We ran PET-MAD, on structures that it relaxed and DFT didn't on the (001) surface of Pt2SbTe3 in P-1 (remark: on (001), C next to Sb, H to Te) and found that its Ea(CH4(g) dissociative adsorption, MLIP//MLIP) is 2.27 eV, its activation energy for CH4* dissociation (ML potential energies and geometries) is 2.47 eV, its ETS for CH4 dissociation (relaxed and evaluated with an ML potential) is 2.27 eV and its dissociative adsorption energy of CH4 with fragments on neighboring sites, relaxed and evaluated with a machine-learned potential is 1.15 eV.

We ran PET-MAD, on structures that it relaxed and DFT didn't on a (11-24)-oriented TiCr3S6 surface in P-31c (remark: on (11−24), C next to Cr, H to S) and found that its Ea(CH4(g) dissociative adsorption, MLIP//MLIP) is 1.28 eV, its activation energy for CH4* dissociation (ML potential energies and geometries) is 1.63 eV, its ETS for CH4 dissociation (relaxed and evaluated with an ML potential) is 1.28 eV and its dissociative adsorption energy of CH4 with fragments on neighboring sites, relaxed and evaluated with a machine-learned potential is 0.89 eV.

We ran PET-MAD, on structures that it relaxed and DFT didn't on a (001)-oriented SnIn2Rh2 surface in P21/m (remark: on (001), next to Rh) and found that its Ea(CH4(g) dissociative adsorption, MLIP//MLIP) is 1.19 eV, its activation energy for CH4* dissociation (ML potential energies and geometries) is 1.31 eV, its ETS for CH4 dissociation (relaxed and evaluated with an ML potential) is 1.19 eV and its dissociative adsorption energy of CH4 with fragments on neighboring sites, relaxed and evaluated with a machine-learned potential is 0.85 eV.